Computed values

carbon ditelluride (Pa-3) by r²SCAN+rVV10 (remark: doubtful: the result may have an error that comes from the set-up or the analysis) -> m_e* 1.89 mₑ
barium chromate (I4_1/a), -1.5% uniaxial strain parallel to [100] by DFT (r2SCAN) -> m_e* 3.13 mₑ
ScGa3Al3N7 (Cm) by DFT (PBEsol) -> m_e* 0.27 mₑ
LiLuS2 (R-3m), (0001) biaxial strain, ε_∥ = -4.5%, ε_⊥ = 0 by SCAN -> m_e* 0.39 mₑ
NaBaHgBi (F-43m) by hybrid DFT (HSE06) (remark: doubtful) -> m_e* 0.43 mₑ
beta-acetonitrile (C2H3N) (Cmc2_1), at 2 gigapascals by MN15-L -> m_e* 1.01 mₑ
LiTiPtGa (F-43m), in the LiZrPtGa lattice by hybrid DFT (HSE06) -> m_e* 2.68 mₑ
WAlO4 (C2/m), biaxially strained by +2.4% in the (001) plane by DFT (r2SCAN) (remark: doubtful) -> m_e* 4.18 mₑ
CaCdOS (P6_3mc) by DFT (r2SCAN) -> m_e* 0.29 mₑ
Ga2AlPAs2 (P3m1) by PBEsol+D3 -> m_e* 0.10 mₑ
PbBeZn2Se4 (P3m1) by HLE17 -> m_e* 1.10 mₑ
C6H8B2O4 (P-1), +2.4% biaxial strain in the (010) plane, other dimensions held by mTASK -> m_e* 2.22 mₑ
AsSeBr (P6_3mc) by r²SCAN+D4 -> m_e* 0.43 mₑ
Cs2KGaF6 (Fm-3m) by hybrid DFT (HSE06) -> m_e* 0.47 mₑ
AgZn2AlTe4 (I-42m) by r²SCAN+rVV10 -> m_e* 0.13 mₑ
Tl4CdHgTe4 (P2/m) by DFT (r2SCAN) (remark: doubtful: it relaxed to a cell whose proportions differ from the given one's by over 8%) -> m_e* 0.34 mₑ
BeCdHgSe3 (P3m1), biaxially strained by +1% in the (0001) plane by DFT (PBEsol) (remark: doubtful: the gap is so narrow that the bands may be inverted) -> m_e* 0.04 mₑ
KBaSb (F-43m) by DFT (r2SCAN) (remark: doubtful) -> m_e* 0.25 mₑ
Cd2TeSO8 (P-4m2) by SOGGA -> m_e* 0.46 mₑ
C10H4Cl5NO2S (P-1), -3% uniaxial strain parallel to [001] by r²SCAN+rVV10 (remark: doubtful) -> m_e* 3.94 mₑ
2H delafossite YCuO2, biaxially strained by -4.5% in the (0001) plane by vdW-DF-cx -> m_e* 0.66 mₑ
Eu2CN2Cl2 (C2/m) by DFT (r2SCAN) (remark: doubtful) -> m_e* 1.18 mₑ
1T-SnSe2 (P-3m1), -0.75% biaxial strain in the (10-10) plane by MS-PBEl -> m_e* 0.37 mₑ [measured: unstrained SnSe2 (trigonal, P-3m1): electron mass 0.4 m_e]
ScHfNO2 (I2_12_12_1) by mBJ -> m_e* 0.86 mₑ